DFT results

[DFT (PBEsol)] ScIn5N6 [P3m1]: V/N = 15.2 Å^3/atom
[PET-OMAD-S (machine-learned potential)] Ta5WN6 [P-6]: second-order elastic constant C44 = 201.7 GPa, νH = 0.262, isotropic aggregate VP = 6.091 km s⁻¹, speed of sound (shear waves, polycrystal) = 3.462 km s⁻¹, ΘD (elastic) = 513.2 K
[PET-OMat-S (machine-learned potential)] Al3As2Sb [P31m]: lowest optical phonon frequency at Γ (imaginary shown as negative) = 60.41 1/cm, isotropic average of the lattice thermal conductivity tensor at room temperature = 27.04 W m⁻¹ K⁻¹, phonon thermal conductivity perpendicular to the c-axis at room temperature = 27.82 W m⁻¹ K⁻¹, κL,c(300 K) = 25.49 W m⁻¹ K⁻¹, orientation-averaged phonon thermal conductivity at room temperature for isotopically pure material = 27.37 W m⁻¹ K⁻¹
[HSEsol+SOC] MgZr2Zn [P4mm]: DOS near EF (about ±0.2 eV) = 0.611 states/eV per atom, Fermi-surface average of vF = 4.125 10⁵ m/s
[DFT (PBEsol)] Zn3SeTe2 [I-4m2]: formation energy from the elements = -0.47 eV atom⁻¹
[optB86b-vdW] NbNiSi [P-62m]: calculated E_gap = 0.00 eV
[hybrid DFT (HSE06)] SrGe2Br6 [C2/m]: calculated E_gap = 3.30 eV
[LMBJ] Cd4MgZnSe5Te [Cm]: calculated E_gap = 2.06 eV
[DFT (PBEsol)] CaSnTeO6 [P312]: average electron effective mass = 0.41 m₀
[DFT (r2SCAN)] Pb2CdSn2S5 [R-3m], -0.75% equibiaxial strain in (0001): lowest optical phonon frequency at Γ (imaginary shown as negative) = 29.16 1/cm
[SOGGA11] CrAs2 [P63/mmc] (remark: without LO-TO splitting): ω_max(Γ) = 384 1/cm
[r2SCAN+D3(BJ)] ordered In1.5Al0.5S3 [Cm], +1.2% shear deformation between [100] and [010] (remark: doubtful: the cells may differ in a second way, such as a distortion that only some of them made, so their differences needn't come from the stated change): mean nearest-neighbour distance = 2.426 angstrom, min. In–1NN distance = 2.482 angstrom, largest In–ligand distance in the first coordination shell = 2.924 angstrom
[DFT (PBEsol)] V5Mo2 [I4/mmm]: lowest optical phonon frequency at Γ (imaginary shown as negative) = 46.90 1/cm
[hybrid DFT (HSE06)] Li2InAlSe2S2 [C2]: calculated E_gap = 2.93 eV
[mBEEF] AgGeNO [Pmc21]: calculated E_gap = 1.02 eV
[DFT (r2SCAN)] TiRh2Al3 [P4/mmm]: formation energy from the elements = -0.91 eV atom⁻¹